## β-magnesium orthosilicate
DFT-HSE06 results
computed max. energy gap near E_F: 6.644 eV
computed ε(lowest unoccupied) − ε(highest occupied): 6.644 eV
lab value: Mg2SiO4 (forsterite, Pnma): band gap 7.8 eV

## chalcopyrite silver indium telluride
DFT-r2SCAN results
computed max. energy gap near E_F: 0.552 eV
computed ε(lowest unoccupied) − ε(highest occupied): 0.552 eV
lab value: band gap 0.96 eV (chalcopyrite)